Simulation summary

| Formula | System | Method | Result |
|---|---|---|---|
| magnesium oxide (MgO) | Ti incorporated on the Mg sublattice (TiMg), charge +1, spin 1/2, about D4h symmetry | HSE06 | combined contribution of all magnesium atoms to the net spin magnetisation 0.01 electrons; combined contribution of all oxygen atoms to the net spin magnetisation 0.10 electrons; combined contribution of all titanium atoms to the net spin magnetisation 0.89 electrons |
| baddeleyite (zirconia) | Mg–N defect pair (MgZr–NO), q = 0, S = 1/2, 3-fold coordinated O site with a mean Zr–O distance of 2.09 Å, approximate C1 symmetry | r2SCAN on HSE06 geometries | combined contribution of all magnesium atoms to the net spin magnetisation 0.01 electrons; combined contribution of all nitrogen atoms to the net spin magnetisation 0.69 electrons; combined contribution of all oxygen atoms to the net spin magnetisation 0.30 electrons; combined contribution of all zirconium atoms to the net spin magnetisation 0.00 electrons |